C16H13NO5S2Se (space group P21) by r2SCAN+rVV10 → electron occupation of the 2p subshell per nitrogen atom 3.1, occupied N 2p band center relative to the valence band maximum -7.21 eV, electron occupation of the 4p subshell per selenium atom 3.5, occupied Se 4p band center relative to the valence band maximum -3.43 eV, electron occupation of the 3p subshell per sulfur atom 2.5, occupied S 3p band center relative to the valence band maximum -4.70 eV
V4O3F9 (space group P1, no. 1) by r2SCAN+U → electron occupation of the 3d subshell per vanadium atom 2.9, occupied V 3d band center relative to the valence band maximum -3.49 eV, electron occupation of the 2p subshell per oxygen atom 4.6, occupied O 2p band center relative to the valence band maximum -3.90 eV, electron occupation of the 2p subshell per fluorine atom 5.6, occupied F 2p band center relative to the valence band maximum -4.93 eV
K2PaCl4F2 (space group C2/m, no. 12) by r2SCAN+rVV10 → electron occupation of the 3p subshell per chlorine atom 5.5, occupied Cl 3p band center relative to the valence band maximum -4.38 eV, electron occupation of the 2p subshell per fluorine atom 5.4, occupied F 2p band center relative to the valence band maximum -6.38 eV
Ca3Ag8Au (space group R3m, no. 160) by r2SCAN meta-GGA → electron occupation of the 4d subshell per silver atom 9.9, normalized first moment of the occupied Ag 4d projected density of states about EF -5.06 eV, electron occupation of the 5d subshell per gold atom 9.8, normalized first moment of the occupied Au 5d projected density of states about EF -4.01 eV
LaYIrGa (space group Amm2, no. 38) by r2SCAN meta-GGA → electron occupation of the 5d subshell per lanthanum atom 2.2, normalized first moment of the occupied La 5d projected density of states about EF -2.15 eV, electron occupation of the 4f subshell per lanthanum atom 0.2, normalized first moment of the occupied La 4f projected density of states about EF -1.66 eV, electron occupation of the 4d subshell per yttrium atom 1.9, normalized first moment of the occupied Y 4d projected density of states about EF -2.03 eV
Mg2Ag2Au3 (space group C2/m, no. 12) by r2SCAN meta-GGA → electron occupation of the 4d subshell per silver atom 9.9, normalized first moment of the occupied Ag 4d projected density of states about EF -5.03 eV, electron occupation of the 5d subshell per gold atom 9.8, normalized first moment of the occupied Au 5d projected density of states about EF -4.76 eV
HfMn3B2 (space group P6/mmm) by r2SCAN meta-GGA → electron occupation of the 5d subshell per hafnium atom 3.0, normalized first moment of the occupied Hf 5d projected density of states about EF -2.55 eV, electron occupation of the 3d subshell per manganese atom 5.8, normalized first moment of the occupied Mn 3d projected density of states about EF -2.41 eV, electron occupation of the 2p subshell per boron atom 2.7, normalized first moment of the occupied B 2p projected density of states about EF -3.69 eV
Ba3LaAu4 (space group Pm, no. 6) by r2SCAN meta-GGA → electron occupation of the 5p subshell per barium atom 6.0, normalized first moment of the occupied Ba 5p projected density of states about EF -14.16 eV, electron occupation of the 5d subshell per lanthanum atom 2.4, normalized first moment of the occupied La 5d projected density of states about EF -2.17 eV, electron occupation of the 4f subshell per lanthanum atom 0.1, normalized first moment of the occupied La 4f projected density of states about EF -2.69 eV